At the r2SCAN meta-GGA level, TiAs (space group P6_3/mmc) shows an electrical resistivity at 300 K of 37 micro-ohm cm.
According to DFT (PBEsol), TaRhPt2 (space group P4/mmm) has an electrical resistivity at 300 K of 12 micro-ohm cm.
According to r2SCAN meta-GGA, HfSc2Ru3 (space group P4/mmm) (remark: doubtful) has an electrical resistivity at 300 K of 6 micro-ohm cm.
According to DFT (PBEsol), CoPdSn2 (space group P-3m1) has an electrical resistivity at 300 K of 10 micro-ohm cm.
According to DFT (PBEsol), Sr5Mg (space group P4/mmm) (on the lattice of Ca5Mg) (remark: doubtful) has an electrical resistivity at 300 K of 78 micro-ohm cm.
At the DFT (PBEsol) level, Mo2Ru4AgAl (space group R-3m) (on the lattice of Mo2Ru4CuAl) shows an electrical resistivity at 300 K of 50 micro-ohm cm.
At the DFT (PBEsol) level, V2GaC (space group R-3m) shows an electrical resistivity at 300 K of 20 micro-ohm cm.
At the r2SCAN meta-GGA level, Hf2Ti2C3 (space group I4/mmm) (on the lattice of Hf2Mo2C3) shows an electrical resistivity at 300 K of 50 micro-ohm cm.
At the DFT (PBEsol) level, Cu3Pt (space group Pmm2) shows an electrical resistivity at 300 K of 4 micro-ohm cm. Experimentally, Cu3Pt (Fm-3m) has a resistivity of 1.8 μΩ cm (298 K, disordered, phonon part only).
At the DFT (PBEsol) level, Ta2IrCo5 (space group Amm2) shows an electrical resistivity at 300 K of 14 micro-ohm cm.
According to DFT (PBEsol), ZrNiSi2 (space group P4/nmm) (on the lattice of TiNiSi2) has an electrical resistivity at 300 K of 16 micro-ohm cm.
At the DFT (PBEsol) level, SrMgAgAl2 (space group Imm2) shows an electrical resistivity at 300 K of 15 micro-ohm cm.
At the DFT (PBEsol) level, OsO2 (space group P42/mnm) (+5.4% shear strain between [110] and [001]) shows an electrical resistivity at 300 K of 35 micro-ohm cm. Experiment gives unstrained OsO2 (P42/mnm) a resistivity of 60 μΩ cm (single crystal, 300 K, approximate).
According to r2SCAN meta-GGA, Cu3S2 (space group R32) (remark: doubtful) has an electrical resistivity at 300 K of 169 micro-ohm cm.
According to r2SCAN meta-GGA, MgPd2Ag (space group P4/mmm) (on the lattice of MgPd2Zn) has an electrical resistivity at 300 K of 3 micro-ohm cm.
At the r2SCAN meta-GGA level, YSc2Rh3 (space group P4/mmm) shows an electrical resistivity at 300 K of 5 micro-ohm cm.
According to r2SCAN meta-GGA, HfTi2Ru (space group P4/mmm) has an electrical resistivity at 300 K of 30 micro-ohm cm.
According to DFT (PBEsol), Ti2NbSi2 (space group P4/mbm) has an electrical resistivity at 300 K of 16 micro-ohm cm.
According to r2SCAN meta-GGA, LuCu2In (space group Fm-3m) (on the lattice of LuAu2In) has an electrical resistivity at 300 K of 29 micro-ohm cm.
According to DFT (PBEsol), V3W5 (space group P4/mmm) (on the lattice of Ta3W5) has an electrical resistivity at 300 K of 8 micro-ohm cm.
At the DFT (PBEsol) level, Mo4GaGe (space group P4/mmm) shows an electrical resistivity at 300 K of 43 micro-ohm cm.
At the DFT (PBEsol) level, Ti2W2N3 (space group I4/mmm) shows an electrical resistivity at 300 K of 18 micro-ohm cm.
According to DFT (PBEsol), MoWB (space group Cmcm) has an electrical resistivity at 300 K of 16 micro-ohm cm.
According to r2SCAN meta-GGA, Co3NiSi4 (space group R3) has an electrical resistivity at 300 K of 28 micro-ohm cm.
At the DFT (PBEsol) level, BaSrIrGa (space group R3m) (remark: doubtful) shows an electrical resistivity at 300 K of 94 micro-ohm cm.
According to DFT (PBEsol), YRhPO (space group P4/nmm) has an electrical resistivity at 300 K of 52 micro-ohm cm.
According to DFT (PBEsol), ordered Zr0.5Ti0.5MoN (space group Pm) has an electrical resistivity at 300 K of 32 micro-ohm cm.
According to DFT (PBEsol), BaAu2Ga (space group R-3m) has an electrical resistivity at 300 K of 26 micro-ohm cm.
According to r2SCAN meta-GGA, Ti2WCu (space group P4/mmm) (on the lattice of Ti2WAl) has an electrical resistivity at 300 K of 38 micro-ohm cm.
At the r2SCAN meta-GGA level, Ti2TaAl3 (space group Pmmm) shows an electrical resistivity at 300 K of 20 micro-ohm cm.
According to r2SCAN meta-GGA, NbWMoC3 (space group Amm2) has an electrical resistivity at 300 K of 30 micro-ohm cm.
According to DFT (PBEsol), CaScRh2 (space group P4/mmm) (on the lattice of CaYRh2) has an electrical resistivity at 300 K of 5 micro-ohm cm.